{"compound": "LaTa2Ru3", "space_group": "P4/mmm", "method": "PBEsol", "atomic volume [Å^3/atom]": 17.5}
{"compound": "MoAlBaKO₆", "space_group": "F4̄3m", "method": "TASK", "calculated direct–fundamental bandgap difference (TASK) [eV]": 0.05}
{"compound": "W2N3", "space_group": "P-31m", "method": "r2SCAN", "atomic volume [Å^3/atom]": 11.3}
{"compound": "Bi2Mg16Cd7Te23", "space_group": "P1", "method": "HSEsol", "calculated band-gap energy [eV]": 1.57}
{"compound": "BeFe", "space_group": "P4/mmm", "method": "r2SCAN", "modulus of elasticity in shear [GPa]": 88, "Young's modulus of elasticity [GPa]": 223}
{"compound": "SrIrO4", "space_group": "P21/c", "method": "r2SCAN", "E_f [eV per atom]": -1.65}
{"compound": "zircon-type LuAsO₄", "method": "derived from a search for surface states (r2SCAN)", "semilocal Eg(surface)/Eg(bulk) [%]": 90}
{"compound": "Ba₃Si₄Te", "space_group": "Pnma", "system": "(001) facet", "method": "r2SCAN", "surface formation energy [J/m2]": 0.42}